First-principles data

With RPBE on rescaled r²SCAN geometries, we obtain for a Br interstitial defect in Mo3Si (No. 223) (in equilibrium with Br2 at 1 bar, compound phases excluded) (remark: not checked against measurements; the small cell strains the interstitial, raising its energy) a base-10 logarithm of the solid solubility of bromine at 100 °C in atoms per matrix atom of -137.4, a base-10 logarithm of the solid solubility of bromine at 400 °C in atoms per matrix atom of -78.3 and a base-10 logarithm of the solid solubility of bromine at 800 °C in atoms per matrix atom of -50.9.